Simulation summary

[LAK on r²SCAN geometries] InGaZnO4 (amorphous, low density, 5.53 g/cm³), Zn atom (bonded to 4 O; 3.18 Å from the defect) at interstitial H (charge -1; as H on metal; nearest metals Ga at 1.5 Å, Ga at 2.5 Å, Ga at 2.6 Å, Zn at 3.2 Å and Ga at 3.4 Å) (remark: such values missed their lab check; a learned potential made the glass; usually not the lowest form at this charge; includes a lasting rearrangement of the glass; the sign means little, as η is near 1): zinc-67 quadrupolar coupling C_Q = -14.3 MHz
[PBEsol] antipolar orthorhombic (Pbca) ZrO2 with Ba on 3.12% of the cation sites and compensating vacancies on 1.56% of the O sites, clamped to the polar phase's (111) plane at +1% biaxial strain, in its own lowest orientation, one quasi-random Zr31BaO63 cell (remark: not checked against measurements): energy relative to the polar o-phase (Pca2_1) film = -5.4 meV per formula unit
[PBEsol ΔSCF on r²SCAN+rVV10 geometries] dried amorphous SiO2 substrate with exposed, strained silicon sites and 1.4 × 10¹⁴ free OH groups per cm², Cl atom (bonded to Si of the surface) of reacted SiCl4 (split into Cl3Si (on O) and Cl (on Si)), coverage 0.69 per nm² (remark: its lab check passed, but had no case like this; one small patch, and a learned potential made the glass; the surface is metastable, as it has a lower form; other products may be lower): Cl 2p3/2 core ionization energy (relative to the vacuum level of the surface with no adsorbate, calibrated using one experimental peak) = 205.95 eV
[B2GP-PLYP-D3(BJ)//ωB97X-D3(BJ)] gaseous RhMeCl, name: chloro(methyl)rhodium (remark: not checked against measurements): vertical ionization potential = 8.94 eV, adiabatic IP = 8.76 eV, EA_vert = 1.68 eV, AEA = 2.09 eV, anion vertical detachment energy = 2.80 eV
[rev-vdW-DF2] CHCHCHCCCHO adsorbed on Ir(211) (remark: this method missed its lab check): formation energy E_f with respect to gaseous CH4, H2O and H2 = 5.67 eV
[ωB97M-V/SMD//B3LYP-D4 with 12 explicit outer waters] aqueous [Cu(NCS)(H2O)5]⁺, octahedral, doublet, ligand bound by 1 N; ligand, in any protonation state: thiocyanate: combined IAO charge of all outer-sphere H2O molecules = 0.35 e
[transition-state theory on rev-vdW-DF2//r²SCAN+rVV10] otherwise clean Ge(001)-2×1 with an in-plane strain of −3.0%, reaction Cl* + H* → HCl(g) (recombinative desorption) at neighbouring atoms of two dimers in one row (Ge-Cl and Ge-H), 2.41 nm² cell (remark: r2SCAN+rVV10 missed its lab check on barriers; a state with two lone dangling bonds may have a lower, spin-polarized form; the products lie above the transition state): log10(k/s⁻¹) at 300 °C = 3.8, log10(k/s⁻¹) at 400 °C = 5.1, log10(k/s⁻¹) at 500 °C = 6.1
[optB88-vdW//rev-vdW-DF2] an adlayer of Me-amd on Cu(111), 0.9 nm² cell, Me-amd: N,N'-dimethylacetamidinate (remark: not checked against measurements): mean energy of formation per adspecies at a surface density of 1.1 nm⁻², relative to CH4(g), NH3(g) and H2(g) = 3.61 eV, mean energy of formation per adspecies at a surface density of 2.2 nm⁻², relative to CH4(g), NH3(g) and H2(g) = 3.55 eV, mean energy of formation per adspecies at a surface density of 3.3 nm⁻², relative to CH4(g), NH3(g) and H2(g) = 3.70 eV, mean energy of formation per adspecies at a surface density of 4.4 nm⁻², relative to CH4(g), NH3(g) and H2(g) = 4.31 eV
[PBE0-D3(BJ)/SMD//B3LYP-D4] Si–N bond cleavage in the silicon oxynitride cluster model Si(OSiH3)2(OH)-NHSiH3 by OH⁻ in aqueous solution, 3 further explicit waters, etchant at 1 mol/L, associative path (remark: this method missed its lab check; in ωB97M-V/SMD it lies below a neighboring minimum, so is no barrier from that side): Gibbs free energy change from the isolated reactants to the third transition state (coupled Si-N cleavage and H transfer) at 25 °C = 27.8 kJ/mol
[PBEsol on HSE06 geometries] cubic boron nitride, Vac(B) defect, charge -2, spin 1/2, about C3v symmetry, nucleus: B with 4 N at 1.56 Å, 3.83 Å from the atom with the most spin, mean of 3 alike (remark: not a gapped ground state in this method): isotropic ¹¹B hyperfine coupling constant = 1.44 MHz, dipolar hyperfine coupling T of ¹¹B (A∥ = a_iso + 2T) = 0.64 MHz, ¹¹B quadrupolar coupling constant CQ = 0.10 MHz, ∫(ρ↑ − ρ↓) dV over the atom's Voronoi cell = 0.003 electrons
[one-shot HSE06 on r²SCAN+rVV10 orbitals and geometries] unsupported w-ZnO(11-20) film (P6_3mc, 10 cation layers), with 1 H2O taken up on each face per 29 Å² cell (remark: not checked against measurements; sensitive to the arrangement of H; the k-mesh can miss a band edge): ionization energy averaged over both surfaces = 7.43 eV, Eea averaged over the two sides = 4.60 eV, theoretical energy gap (counting any surface states) = 2.84 eV
[HSE06] Ni3Sb (space group Pmmn, orthorhombic), r2SCAN structure, axes a < c < b: mean Fermi velocity vF = 6.81 ×10⁵ m/s
[transition-state theory on r²SCAN+rVV10] model native oxide of Mo: a-MoO3, 4.1 OH nm⁻², reaction [C2H3O2]* + Ru(tmm)(CO)3 → [C2H3O2]Ru(tmm)(CO)2* + CO (Ru(tmm)(CO)3 = tricarbonyl(trimethylenemethane)ruthenium) at a full inhibitor layer of acetic acid (bound by AcOH + OH* → C2H3O2* + H2O; 4.1 per nm²), 1.46 nm² cell, gas at 10 Pa (remark: not checked against measurements; a structure isn't fully relaxed; from a constrained structure, not a true saddle; one patch of a glass that a learned potential made; the reference layer relaxed to a lower form; with estimated vibrations): log₁₀ of the Arrhenius prefactor for the surface reaction starting from the adsorbed state, in s⁻¹, at 250 °C = 13.2, common logarithm of the forward reaction rate coefficient (per second, from the adsorbed state) at 250 °C = -4.0
[ωB97X-D3(BJ)] gaseous Co(iPr-amd)⁻, quartet, anion of: (N,N'-diisopropylacetamidinato)cobalt (remark: a ground state's spin is unsure): Co Hirshfeld charge = -0.42 e, Hirshfeld charge on the N,N'-diisopropylacetamidinato ligand = -0.58 e, net Hirshfeld spin population at the Co site = 2.83, Hirshfeld spin population on the N,N'-diisopropylacetamidinato ligand = 0.16
[HSE06] alpha-aluminium oxide (space group R-3c, rhombohedral), Ru(i) defect, in its lowest form at each charge (remark: the supercell may bias an open shell's anisotropy; not checked against measurements): P_min (q = +3, EF at VBM), lowest principal value of the elastic dipole tensor Pij (P > 0 for expansion) = 14.8 eV, middle of the three eigenvalues of the elastic dipole P, charge state q = +3, Fermi level pinned at the VBM, P > 0 for expansion = 14.8 eV, largest principal value of the elastic dipole tensor in charge state +3 with the Fermi level at the VBM (positive for lattice expansion) = 59.0 eV
[DD-PBE0] N on O's site in amorphous In-Zn oxide (In:Zn = 1:3), at an O site originally bonded to Zn at 1.92 Å, Zn at 2.15 Å, In at 2.17 Å, In at 2.43 Å (remark: a learned potential made the glass; not checked against measurements, and a related check on crystals missed; one site in one model; includes a lasting rearrangement of the glass): (+1/−1) transition level below the conduction band = 1.07 eV, (+1/−1) transition level above the valence band = 1.71 eV
[r²SCAN] interstitial Zn impurity in hydrogenated silicon carbonitride dielectric (amorphous SiCN:H, [H] = 21 at.%), charge +2, mean over cells' lowest sites (remark: this method missed its lab check; the glass is a bond-switching model; the guest binds to a flaw of the glass in some cells): separation of the zinc atom from its closest neighbor = 1.92 Å
[ωB97X-D3(BJ)] gaseous NiCp(OH)⁺, doublet, cation of: (cyclopentadienyl)(hydroxo)nickel: Ni Hirshfeld charge = 0.45 e, Hirshfeld charge on the Cp ligand = 0.63 e, charge on the hydroxy group from Hirshfeld population analysis = -0.07 e, net Hirshfeld spin population at the Ni site = 0.94, Hirshfeld spin on Cp = -0.16, spin population (Hirshfeld) of the hydroxido ligand = 0.23
[r²SCAN+rVV10] vacancy-containing SrTiO3 perovskite (1 Sr-site and 1 O-site vacancy in 8 formula units), lowest arrangement found, stress-free, space group Cm (remark: not checked against measurements): theoretical energy gap = 2.39 eV
[r²SCAN + T-matrix and Boltzmann transport] 4H-carborundum (space group P63mc, hexagonal), Au(C) defect, 4H polytype, hexagonal (h) C site, charge +3, no free-carrier scattering, 1e20 defects/cm³, averaged over directions (remark: this method missed its lab check on dopants that give free carriers; the defect's scattering is probably a little low): lattice thermal conductivity κL at room temperature including only the force-constant perturbation of the defect = 209 W/mK
[scalar-relativistic r²SCAN] isolated system of one neutral boron atom and one neutral neon atom, lowest electronic state found, classical scattering by the repulsive part of the potential, B striking Ne at rest, by laboratory energy (remark: not checked against measurements): nuclear stopping cross-section εn at an incident energy of 154 eV = 89.2 eV Å², nuclear stopping cross-section εn at an incident energy of 461 eV = 141 eV Å², nuclear stopping cross-section εn at an incident energy of 1536 eV = 171 eV Å², nuclear stopping cross-section εn at an incident energy of 4607 eV = 166 eV Å²
[ωB97X-D3(BJ)] the gas-phase oxidative addition Ir(CH2CHCH2)(CO)2 + SiH2Cl2 → IrH(CH2CHCH2)(SiHCl2)(CO)2: partial charge on the product's iridium atom (Hirshfeld scheme) = 0.05 e
[LAK on r²SCAN geometries] amorphous 3:1:1 indium-gallium-zinc oxide, H atom (neighbours Ga at 1.86 Å (which has 4 O), In at 2.29 Å (5 O); nearest O at 2.54 and 2.61 Å) at an O vacancy holding one H (charge +1; as H on metal; the missing O was bonded to 3 In and 1 Ga; nearest metals Ga at 2.0 Å, In at 2.3 Å, In at 2.4 Å, In at 2.5 Å and In at 2.9 Å) (remark: such values missed their lab check, which had only other elements; a learned potential made the glass): C_Q(²H) = 0.016 MHz, EFG asymmetry parameter η = 0.34
[r²SCAN] monoclinic β-Ga2O3 (C2/m) with 1.67% of the Ga atoms replaced by Sb (6.3×10²⁰ cm⁻³), periodic array of neutral dopants, site beside 6 O, at the undoped r2SCAN lattice, a competing form, moved to the site beside 4 O, site symmetry 1 (remark: not checked against measurements): energy relative to the preferred form with site symmetry m = 0.29 eV, avg. NN bond length at the Sb atom = 2.048 Å, shortest Sb nearest-neighbor distance = 2.003 Å, longest bond distance from Sb to its first coordination shell = 2.123 Å, deviation of the antimony position from the ideal site = 0.32 Å
[HSE06 on r²SCAN geometries] amorphous 2:1:2 indium-gallium-zinc oxide, Ga atom (bonded to 5 O; 3.33 Å from the defect) at interstitial H (charge +1; as a hydroxyl; nearest metals Ga at 2.3 Å, Ga at 2.3 Å, Zn at 2.7 Å, In at 2.8 Å and Zn at 3.0 Å) (remark: such values missed their lab check; a learned potential made the glass): ⁷¹Ga quadrupole coupling C_Q (eQV_zz/h) = 14.9 MHz
[vdW-DF2] HfI4 adsorbed on bare β-Mo2N(001), coverage 0.69 per nm², intact (remark: the same calculation in r2SCAN+rVV10 missed its lab check; the surface is metastable, as it has a lower form): ΔE_ads (negative means binding) = -3.09 eV
[RPBE//rev-vdW-DF2] *CH2C(C)CH2 → *CH2C(C)CH + *H on t-MoSi2(112) (tetragonal phase, Si-terminated) (remark: not checked against measurements; the surface itself rearranges): reaction energy with each species adsorbed separately = 0.05 eV
[HSE06] amorphous 1:2:1 indium-gallium-zinc oxide, O vacancy holding one H (charge 0; as H on metal; the missing O was bonded to 1 In and 2 Zn; nearest metals Zn at 1.8 Å, Zn at 1.8 Å, In at 2.6 Å, Ga at 3.3 Å and Ga at 3.7 Å) (remark: not checked against measurements; a learned potential made the glass): energy relative to the average of the states with one more and one fewer electron (positive means this form is never stable) = 0.87 eV
[B2GP-PLYP-D3(BJ)//ωB97X-D3(BJ)] gas-phase dissociation ReMe4 → ReMe3 + CH3 (remark: not checked against measurements): bond dissociation energy at 0 K = 2.71 eV
[rev-vdW-DF2] Si substituting for one Al atom in the top layer of Al/Ir-terminated IrAl(110) (remark: this method missed its lab check on pure metals): Si_Al defect formation energy with chemical potentials from solid Si and solid Al = 0.43 eV, ΔE_seg (this site minus the equivalent site at 4.4 Å depth) = -0.55 eV
[r²SCAN+rVV10] otherwise unpassivated Si(001)-(2×1), reaction SiH2* → Si* + H2(g) (elimination from an adsorbed fragment; the group's H leaves with one of its own H atoms) bridging neighbouring atoms of two dimers in one row (Si and Si), 2.36 nm² cell (remark: the reference surface relaxed to a lower form): transition-state interatomic distance of the H–H bond made in the reaction = 1.07 Å, R(Si-H) in the transition-state geometry, shorter of the two bonds broken = 1.59 Å, transition-state interatomic distance of the Si–H bond broken in the reaction, larger of two values = 1.64 Å, lower bound on the imaginary vibrational wavenumber of the transition state = 962 cm⁻¹
[r²SCAN+rVV10] single Fe atom on suspended single-layer 1T-PtSe2 with one V_Se in the top face, where it lands from above: q_Bader(Fe) = 0.72 e, atomic moment of iron by Hirshfeld analysis = 2.88 Bohr magnetons, total magnetization = 2 Bohr magnetons, shortest Fe-Pt distance = 2.42 Å